{"compound": "breakdown of Rh(CH2CHCH2)2(CH2CHCH) already adsorbed on rhodium (100) into Rh(CH2CHCH2)2* and CH2CHCH*", "method": "rev-vdW-DF2", "remark": "the path may not begin at the reactant's pose", "d(Rh–C) at the transition state for the bond being cleaved [angstrom]": 2.52, "modulus of the imaginary harmonic frequency of the transition structure on a rigid slab [cm^-1]": 188, "total net Bader charge of the adsorbed species in the TS geometry [e]": -0.51, "ZPVE correction to the forward barrier height [eV]": -0.02}